HISS + one-dimensional multiphonon theory with HSE06 coupling gives a nearest-neighbor H(i)–N(O) pair in c-indium(III) oxide (overall spin moment 1 μB when the defect charge is +1, 0 μB when it is 0, metastable arrangement when it is +1) (remark: one charge is never the lowest (negative U); other routes probably dominate; depends on where the coupling is taken; such values missed their lab check badly, and real capture can be far faster) an electron capture cross section by direct multiphonon emission at 300 K for the defect in charge state +1 of 8.8e-18 cm².